Simulation summary

Compound; Symmetry; System; Theory; Remark; Result
ordered Mg0.8Zn0.2Se; #4; -; r²SCAN; -; volume per atom 26 Å^3/atom
ZrFe5Si3; #123; double counting: fixed, kelvin: 600; r²SCAN+DMFT at 600 K with a fixed double counting, paramagnetic; -; maximum DMFT instantaneous local moment √⟨m_z²⟩ 2.19 μB
ordered ZnSnSb0.5As1.5; #5; -; HSE; -; calculated VBM–CBM gap 0.5 eV
Hf4C3; R-3m; -; r²SCAN; -; "surface energy γ of the lowest-energy face in its most stable termination 1.88 J m⁻²; electron work function for the energetically most favorable surface orientation and termination 4.79 eV"
Cu5Au4Al(2 0 1) surface; #2; -; r²SCAN; -; vacuum work function 4.9 eV
CdSiP2; #122; -; r²SCAN; -; minimum site-exchange energy of two unlike atoms 2.14 eV
RbNdS2; #166; -; r²SCAN+rVV10; -; "crystal density 4.20 g cm⁻³; formation energy with respect to competing phases -161 meV atom⁻¹"
Sn6SiO8; #216; -; r²SCAN; -; "shear modulus of elasticity 22 GPa; tensile modulus 56 GPa"
CoBe3; Fm-3m; -; r²SCAN; -; "shear modulus of elasticity 93 GPa; tensile modulus 233 GPa"
Ru2Si; #62; -; HSE; -; calculated VBM–CBM gap 0.0 eV
Zn4Fe4Rh3SbO16; #12; -; HSE; -; "highest magnetic moment on any atom 4.05 μB; spontaneous magnetization 0.00 T; energetic preference for ferromagnetism over the lowest-lying alternative ordering -7 meV per magnetic atom"
Ti2TcIr(1 1 0) surface; #225; -; r²SCAN+rVV10; -; γ_surf 3.2 J m⁻²
OsTe2; Pnnm; (101) surface; r²SCAN; -; γ_surf 0.9 J m⁻²
MgH2; #61; -; r²SCAN; -; ε_∞ (r2SCAN) 4.20
Y17Bi6InO36(0 0 1) surface; #1; -; r²SCAN; -; γ_surf 0.9 J m⁻²
Eu2VO4(1 0 0) surface; #139; -; r²SCAN; on (100), C next to V, H to O; adsorption energy ΔE_ads of CH4 dissociated into neighboring fragments, calculated with r2SCAN 0.44 eV
Ca3Bi2Te6; #166; -; HSE; -; calculated VBM–CBM gap 1.5 eV
Cs2SnAs2Se9; P21; -; HSE; -; calculated smallest valence-to-conduction band separation at the same k-point 1.56 eV
ordered Hf0.5Ti0.5N; #123; -; r²SCAN, harmonic; -; "minimum optical phonon frequency at q = 0 (r2SCAN, imaginary given as negative) 206 cm⁻¹; maximum Γ-point phonon frequency ω_max (r²SCAN, no non-analytic term correction) 563 cm⁻¹; lowest r2SCAN phonon frequency at zone-boundary points q = G/2 (negative if imaginary) 79 cm⁻¹; wavenumber of the largest imaginary mode at the r²SCAN level (written as negative, 0 if absent) 0 cm⁻¹; upper limit of the r2SCAN phonon spectrum 647 cm⁻¹; mean vibrational frequency from the r²SCAN functional 343 cm⁻¹"
spinel ZnSc2O4; -; -; DD-RSH-CAM with spin-orbit coupling; -; calculated VBM–CBM gap 6.4 eV
AgZnAl2(10-11) surface; #166; -; r²SCAN; -; γ_surf 0.8 J m⁻²
Ti3IrN; #63; -; r²SCAN; -; "crystal density 8.65 g cm⁻³; formation energy with respect to competing phases 12 meV atom⁻¹; cohesive energy per atom 6.49 eV atom⁻¹; density of states at the Fermi level 0.36 per eV per atom"
Ba4TiN4; #2; -; r²SCAN; -; volume per atom 21 Å^3/atom
Ag8Zn3Sc4VF28; P-1; -; r²SCAN; -; bulk modulus B_0 66 GPa